DFT results

formula, space group, method, result
BiAu₂Pd₅, I4/mmm, r²SCAN, formation enthalpy -0.19 eV/atom
Zn₄Ag₃Ca₂, Fmmm, r²SCAN, worst-axis resistivity scaling figure of merit ρ_0 × λ 14.4 ×10⁻¹⁶ Ω m²
Ga₅Au₃Sr, Cmcm, r²SCAN, interband imaginary permittivity ε″ at 3 eV 12; interband imaginary permittivity ε″ at 5 eV 4.1
Sc2RuZn2, I4/mmm, r²SCAN, minimum Zn–Zn interatomic distance 2.62 Å; first-neighbor distance r(Sc–Ru) 2.74 Å
AgPt₂Y₅, I4/mcm, r²SCAN, "intraband plasma frequency 2.22 eV; v_F,rms 2.36 ×10⁵ m/s; figure of merit ρ_0λ 25.8 ×10⁻¹⁶ Ω m²; minimum plasma frequency 2.17 eV; maximum Drude plasma frequency 2.32 eV; ρ_0λ along the best axis 24.0 ×10⁻¹⁶ Ω m²"
NpUBa₂S₆, P2₁/c, r2SCAN+rVV10, electron effective mass along b 0.70 mₑ; conduction-band effective mass at 9° from the a axis 1.1 mₑ; effective electron mass at 9° to the ab-plane normal 1.9 mₑ
PdP4, P21/c, r²SCAN, density of states at the Fermi level 0.47 per eV per atom
CrCuRbTe₂S, P2₁/m, r2SCAN+rVV10, computed E_gap 0.00 eV
Ag2Au4Ga, Cmmm, r²SCAN, "intraband plasma frequency 5.92 eV; v_F,rms 9.47 ×10⁵ m/s; figure of merit ρ_0λ 14.1 ×10⁻¹⁶ Ω m²; minimum plasma frequency 4.84 eV; maximum Drude plasma frequency 6.84 eV; ρ_0λ along the best axis 10.7 ×10⁻¹⁶ Ω m²"
Rb4AuOI, Cmcm, r2SCAN+rVV10, I 5p electron count per atom (filled states) 5.7; centre of gravity of the occupied I 5p states with respect to the top of the valence band -3.73 eV
HgGdCsTe₃, Cmcm, r2SCAN+rVV10, a-axis hole effective mass 0.21 mₑ; hole effective mass along c 1.1 mₑ; hole effective mass along the b axis 2.3 mₑ
SrBaGeO₄, P2₁2₁2₁, r²SCAN, elastic stiffness C44 39.0 GPa; elastic stiffness C55 47.5 GPa; elastic stiffness C66 33.0 GPa
Ru₃Ta, Pm3̄m, r²SCAN, density of states at the Fermi level 1.02 per eV per atom
primitive-mixed CuAu SnZnCu₂S₄, -, r²SCAN, average net Bader charge per Cu atom 0.53 e; average net Bader charge per Zn atom 0.94 e; average net Bader charge per Sn atom 1.53 e; average net Bader charge per S atom -0.89 e
Zn₂Cu₆Mn, C2/m, r²SCAN, modulus of rigidity 50.6 GPa; Young's modulus 135 GPa; Poisson's coefficient ν 0.34; density 8.55 g/cc; incompressibility K 138 GPa; A_U 2.3
AlCaLiN₂, P2₁/c, r²SCAN, hole effective mass along the b axis 1.1 mₑ; hole effective mass along a direction 6° from [101̄] 1.3 mₑ; hole effective mass along a direction 6° from [101] 2.9 mₑ